Computed values

formula	symmetry	functional	result
LaIr2GaSi	I4mm	r2SCAN	mean net atomic charge of La from Bader analysis 1.62 e; mean net atomic charge of Ir from Bader analysis -1.33 e; mean net atomic charge of Ga from Bader analysis 0.20 e; mean net atomic charge of Si from Bader analysis 0.84 e
Ni12Pt2Si7	P-6	r2SCAN	mean net atomic charge of Ni from Bader analysis -0.22 e; mean net atomic charge of Pt from Bader analysis -0.71 e; mean net atomic charge of Si from Bader analysis 0.57 e
K9BiP4S16	P21212	r2SCAN+rVV10	mean net atomic charge of K from Bader analysis 0.83 e; mean net atomic charge of Bi from Bader analysis 1.42 e; mean net atomic charge of P from Bader analysis 1.63 e; mean net atomic charge of S from Bader analysis -0.97 e
Ag4PdF7	P1	r2SCAN	mean net atomic charge of Ag from Bader analysis 0.89 e; mean net atomic charge of Pd from Bader analysis 1.32 e; mean net atomic charge of F from Bader analysis -0.70 e
Ba2ZnTeO6	Fm-3m	r2SCAN	mean net atomic charge of Ba from Bader analysis 1.60 e; mean net atomic charge of Zn from Bader analysis 1.44 e; mean net atomic charge of Te from Bader analysis 3.36 e; mean net atomic charge of O from Bader analysis -1.33 e
C12H7Cl3	P-1	r2SCAN+rVV10	mean net atomic charge of C from Bader analysis 0.02 e; mean net atomic charge of H from Bader analysis 0.06 e; mean net atomic charge of Cl from Bader analysis -0.23 e
Li3Sr2PaSe6	C2/m	r2SCAN+rVV10	mean net atomic charge of Li from Bader analysis 0.91 e; mean net atomic charge of Sr from Bader analysis 1.49 e; mean net atomic charge of Pa from Bader analysis 2.18 e; mean net atomic charge of Se from Bader analysis -1.31 e
YHf2Cu4Si4	Immm	r2SCAN	mean net atomic charge of Y from Bader analysis 1.59 e; mean net atomic charge of Hf from Bader analysis 1.59 e; mean net atomic charge of Cu from Bader analysis -0.37 e; mean net atomic charge of Si from Bader analysis -0.82 e
Gd3Al5O12	Ia-3d	r2SCAN	mean net atomic charge of Gd from Bader analysis 2.17 e; mean net atomic charge of Al from Bader analysis 2.57 e; mean net atomic charge of O from Bader analysis -1.61 e
AgNO3 phase II	-	r2SCAN	mean net atomic charge of Ag from Bader analysis 0.77 e; mean net atomic charge of N from Bader analysis 0.88 e; mean net atomic charge of O from Bader analysis -0.55 e
MnGa2S4	Pm	r2SCAN	mean net atomic charge of Mn from Bader analysis 1.22 e; mean net atomic charge of Ga from Bader analysis 1.31 e; mean net atomic charge of S from Bader analysis -0.96 e
RbAgSrCl4	P21/m	r2SCAN+rVV10	mean net atomic charge of Rb from Bader analysis 0.87 e; mean net atomic charge of Ag from Bader analysis 0.50 e; mean net atomic charge of Sr from Bader analysis 1.64 e; mean net atomic charge of Cl from Bader analysis -0.75 e